Calculated properties

According to r²SCAN+D3(BJ), AlB7P8 (space group Pmm2) has an E_form of 0.0 eV atom⁻¹.
According to LDA, rhombohedral barium metatitanate (space group #160) has an E_form of -3.5 eV atom⁻¹. As measured, BaTiO3 (P4mm) has a formation enthalpy of -1659.8 kJ/mol (298 K).
According to rVV10, InBP2 (space group P-6m2) has an E_form of 1.0 eV atom⁻¹.
At the LAK level, InGaAs2 (space group #166) (remark: doubtful: it includes the strain energy of another functional's geometry) shows an E_form of 0.0 eV atom⁻¹.
At the PBE+D3 level, Bi4O3S3 (space group #5) (remark: doubtful: it includes the strain energy of another functional's geometry) shows an E_form of -0.8 eV atom⁻¹.
At the optB88-vdW level, BaSrHfTiO6 (space group #131) (remark: doubtful: it includes the strain energy of another functional's geometry) shows an E_form of -3.7 eV atom⁻¹.
At the PBE+U level, Gd2Ni17Si9 (space group #69) shows an E_form of -0.6 eV atom⁻¹.
According to LAK, FeCoNi2 (space group #216) (remark: doubtful: it includes the strain energy of another functional's geometry) has an E_form of 0.0 eV atom⁻¹.